Q: What does vdW-DF-C09 give for a (100)-oriented perovskite GeO3Zn surface (Pnma, No. 62) (5.1 Å film)?
A: The conduction band minimum below the vacuum level is 4.65 eV.

Task: estimate the HSE06@PBE result for a sheet of B2NAs (C2) (1 layer).
Answer: conduction band minimum below the vacuum level 3.54 eV

Q: What does HISS+SOC give for a (11-20)-oriented HgS2SeZn2 surface (P3m1, No. 156) (9.9 Å film)?
A: The conduction band minimum below the vacuum level is 3.98 eV.

Task: estimate the HSE12 result for a 2D sheet of ClIPb (P3m1, No. 156) (3 layers) (remark: doubtful).
Answer: conduction band minimum below the vacuum level 3.51 eV

Q: What does r2SCAN give for a (010)-oriented Cd2K2O4Sr surface (C2/m, No. 12) (5.6 Å film)?
A: The conduction band minimum below the vacuum level is 2.11 eV.

Task: estimate the LDA result for a 2D sheet of Hf2S4Se2Sn (Cm, No. 8) (1 layer) (remark: doubtful).
Answer: conduction band minimum below the vacuum level 5.53 eV

Q: What does vdW-DF3-opt2 give for a (100)-oriented Ba2H2Te surface (I4/mmm, No. 139) (13.0 Å film)?
A: The conduction band minimum below the vacuum level is 2.33 eV.

Q: What does LDA+U give for a 2D sheet of INU (P4/nmm, No. 129) (1 layer)?
A: The conduction band minimum below the vacuum level is 4.17 eV.

Task: estimate the PBEsol result for a (100)-oriented AgLuTe2 surface (P-42_1m, No. 113) (10.3 Å film).
Answer: conduction band minimum below the vacuum level 4.67 eV

Task: estimate the LDA result for a (11-20)-oriented AlAs3Ga4N2 surface (R3m, No. 160) (7.3 Å film).
Answer: conduction band minimum below the vacuum level 4.22 eV

Q: What does LDA give for a (110)-oriented ordered NaCl0.8Br0.2 surface (C2/m, No. 12) (11.4 Å film)?
A: The conduction band minimum below the vacuum level is 2.50 eV.

Q: What does r2SCAN+SOC give for a (010)-oriented AgFrS surface (Cmcm, No. 63) (13.7 Å film)?
A: The conduction band minimum below the vacuum level is 1.90 eV.